DFT (PBEsol) run on NbPdSi (space group P-62m) (remark: doubtful) finished: phonon-limited basal-plane resistivity at 300 K = 205.6 μΩ cm, ρph(300 K) along c = 124.1 μΩ cm, λep = 1.397, electron mean free path λ (300 K) = 1.287 nm
DFT (PBEsol) run on AlY₃N (space group Pm-3m), +1.6% biaxial strain in the (111) plane finished: phonon-limited basal-plane resistivity at 300 K = 24.61 μΩ cm, ρph(300 K) along c = 24.10 μΩ cm, λep = 0.210, electron mean free path λ (300 K) = 9.742 nm